Within r2SCAN, Ba2Pd3AuSn4 [P-4m2] is found to have an EFG Vzz (Au) of 5.92 ×10²¹ V/m² and an EFG asymmetry (Au) of 0.00. Tl2HgTcCl8 [#2] was studied in r²SCAN+rVV10, where its EFG Vzz (Hg) equals -59.5 ×10²¹ V/m², its EFG asymmetry (Hg) equals 0.24, its magnitude of CQ(Hg) equals 556 MHz and its highest Hg NQR frequency equals 281 MHz. Within r2SCAN, Sr8PtAg2 [#12] is found to have an EFG Vzz (Pt) of -6.18 ×10²¹ V/m² and an EFG asymmetry (Pt) of 0.68. Sc3PdAu2 [#123] was studied in r2SCAN, where its EFG Vzz (Au) equals -1.43 ×10²¹ V/m² and its EFG asymmetry (Au) equals 0.00. Au2Zn2Sb [#139] was studied in r2SCAN, where its EFG Vzz (Au) equals -20.1 ×10²¹ V/m², its EFG asymmetry (Au) equals 0.00, its magnitude of CQ(Au) equals 266 MHz and its highest Au NQR frequency equals 133 MHz. Sc2IrPd3Si4 [#115] was studied in r2SCAN, where its EFG Vzz (Ir) equals -6.53 ×10²¹ V/m² and its EFG asymmetry (Ir) equals 0.00. AuZn2 [#63] was studied in r2SCAN, where its EFG Vzz (Au) equals -11.2 ×10²¹ V/m², its EFG asymmetry (Au) equals 0.43, its magnitude of CQ(Au) equals 149 MHz and its highest Au NQR frequency equals 76.6 MHz. NaHg2 [#191] was studied in r2SCAN, where its EFG Vzz (Hg) equals 14.8 ×10²¹ V/m² and its EFG asymmetry (Hg) equals 0.00. Within r2SCAN, LaHfAu2Ga2 [P-6m2] is found to have an EFG Vzz (Hf) of -1.04 ×10²¹ V/m². Ca3Au2Sn3 [Cmcm] was studied in r2SCAN, where its EFG Vzz (Au) equals 17.3 ×10²¹ V/m², its EFG asymmetry (Au) equals 0.27, its magnitude of CQ(Au) equals 229 MHz and its highest Au NQR frequency equals 116 MHz. Ir2Ta9S6 [#189] was studied in r2SCAN, where its EFG Vzz (Ir) equals 27.1 ×10²¹ V/m², its EFG asymmetry (Ir) equals 0.00, its magnitude of CQ(Ir) equals 534 MHz and its highest Ir NQR frequency equals 267 MHz. V5Ru6Pt [#71] was studied in r2SCAN, where its EFG Vzz (Pt) equals 8.09 ×10²¹ V/m² and its EFG asymmetry (Pt) equals 0.33. Within r2SCAN, Ag4Au2Ga [#65] is found to have an EFG Vzz (Au) of -3.66 ×10²¹ V/m², an EFG asymmetry (Au) of 0.34, a magnitude of CQ(Au) of 48.4 MHz and a highest Au NQR frequency of 24.7 MHz. Ca6IrPt [#163] was studied in r2SCAN, where its EFG Vzz (Ir) equals 2.48 ×10²¹ V/m² and its EFG asymmetry (Ir) equals 0.00. Within r2SCAN, Mg3RhIr2In3 [#189] is found to have an EFG Vzz (Ir) of -1.02 ×10²¹ V/m² and an EFG asymmetry (Ir) of 0.00. Within r2SCAN, PtRh2Te2 [Ibam] is found to have an EFG Vzz (Pt) of -22.3 ×10²¹ V/m² and an EFG asymmetry (Pt) of 0.40. Zr2AuC [#63] was studied in r2SCAN, where its EFG Vzz (Au) equals 19.6 ×10²¹ V/m², its EFG asymmetry (Au) equals 0.32, its magnitude of CQ(Au) equals 260 MHz and its highest Au NQR frequency equals 132 MHz. NiPtGa4 [#123] was studied in r2SCAN, where its EFG Vzz (Pt) equals -6.19 ×10²¹ V/m² and its EFG asymmetry (Pt) equals 0.00. MoPtSi [#62] was studied in r2SCAN, where its EFG Vzz (Pt) equals -3.71 ×10²¹ V/m² and its EFG asymmetry (Pt) equals 0.78. La2Rh3IrP4 [P-4m2] was studied in r2SCAN, where its EFG Vzz (Ir) equals -18.0 ×10²¹ V/m² and its EFG asymmetry (Ir) equals 0.00. Ni5Pt [#123] was studied in r2SCAN, where its EFG Vzz (Pt) equals 8.76 ×10²¹ V/m² and its EFG asymmetry (Pt) equals 0.00. Within r2SCAN, Zr10AuBi6 [#162] is found to have an EFG Vzz (Au) of 14.3 ×10²¹ V/m², an EFG asymmetry (Au) of 0.00, a magnitude of CQ(Au) of 189 MHz and a highest Au NQR frequency of 94.3 MHz. Within r2SCAN, Sc4IrCl4 [#15] is found to have an EFG Vzz (Ir) of 23.2 ×10²¹ V/m², an EFG asymmetry (Ir) of 0.03, a magnitude of CQ(Ir) of 458 MHz and a highest Ir NQR frequency of 229 MHz. Y2IrPtC [P4/mmm] was studied in r2SCAN, where its EFG Vzz (Pt) equals 4.80 ×10²¹ V/m² and its EFG asymmetry (Pt) equals 0.00. Zr3Ru2Ir [#123] was studied in r2SCAN, where its EFG Vzz (Ru) equals 0.03 ×10²¹ V/m², its EFG Vzz (Ir) equals -8.09 ×10²¹ V/m², its EFG asymmetry (Ir) equals 0.00, its magnitude of CQ(Ir) equals 160 MHz and its highest Ir NQR frequency equals 79.8 MHz. Eu2Ir3Ga9 [#63] was studied in r2SCAN, where its EFG Vzz (Eu) equals -3.23 ×10²¹ V/m², its magnitude of CQ(Eu) equals 70.4 MHz and its highest Eu NQR frequency equals 21.0 MHz. Within r2SCAN, Y2CoIrB2N2 [#115] is found to have an EFG Vzz (Ir) of 27.3 ×10²¹ V/m², an EFG asymmetry (Ir) of 0.00, a magnitude of CQ(Ir) of 538 MHz, a highest Ir NQR frequency of 269 MHz and an EFG Vzz (B) of -0.83 ×10²¹ V/m². Within r²SCAN+rVV10, RbCeAuS3 [Cmcm] is found to have an EFG Vzz (Au) of -16.8 ×10²¹ V/m², an EFG asymmetry (Au) of 0.18, a magnitude of CQ(Au) of 223 MHz and a highest Au NQR frequency of 112 MHz. Within r2SCAN, Sc5HfAu6 [Immm] is found to have an EFG Vzz (Hf) of 2.69 ×10²¹ V/m², a magnitude of CQ(Hf) of 219 MHz and a highest Hf NQR frequency of 44.2 MHz. Hf3Zr3IrBi2 [#189] was studied in r2SCAN, where its EFG Vzz (Bi) equals -2.79 ×10²¹ V/m², its magnitude of CQ(Bi) equals 28.5 MHz and its highest Bi NQR frequency equals 4.74 MHz. Ti4Pd3Au2 [#12] was studied in r2SCAN, where its EFG Vzz (Au) equals -5.34 ×10²¹ V/m², its EFG asymmetry (Au) equals 0.37, its magnitude of CQ(Au) equals 70.6 MHz and its highest Au NQR frequency equals 36.1 MHz. WRuIr2 [#63] was studied in r2SCAN, where its EFG Vzz (Ir) equals -8.25 ×10²¹ V/m², its EFG asymmetry (Ir) equals 0.32, its magnitude of CQ(Ir) equals 163 MHz and its highest Ir NQR frequency equals 82.8 MHz.